Formula & Symmetry & System & Method & Remark & Energy of formation [eV] \\
\hline
Zr2PdNi3In2 & P-4m2 & neutral Zr-on-In antisite defect, 32-atom simulation cell, with respect to the elemental phases & PET-OMat-S (machine-learned potential) & - & 0.1 \\
Ti2FeRh2CuAl2 & P-4m2 & neutral Fe-on-Cu antisite defect, 32-atom simulation cell, with respect to the elemental phases & r2SCAN+rVV10 & doubtful: it includes the strain energy of another functional's geometry & -0.1 \\
TiCu3S4 & I-42m & neutral Ti vacancy, 32-atom cell, from the pure elements & r²SCAN & - & 6.1 \\
SrAs & P-6m2 & neutral vacancy on the Sr sublattice (site 1 of 2), 32-atom supercell, As-rich conditions & r²SCAN & - & 1.8 \\
NiAg3In6 & P3m1 & neutral vacancy on the Ag sublattice (site 3 of 3), 30-atom simulation cell, with respect to the elemental phases & WC & doubtful: it includes the strain energy of another functional's geometry & 0.0 \\
double perovskite Ba2LuSbO6 & - & neutral vacancy on the Sb sublattice, 40-atom simulation cell, with respect to the elemental phases & MACE-MPA-0 (machine-learned potential) & - & 13.1 \\
Ir5AuZn6 & Immm & neutral Au-on-Ir antisite defect (site 3 of 3), 24-atom simulation cell, with respect to the elemental phases & HSE & doubtful: it includes the strain energy of another functional's geometry & -0.1 \\
zinc-blende magnesium sulfide & - & neutral native S interstitial, 54-atom supercell, Mg-rich conditions & r²SCAN & - & 5.0 \\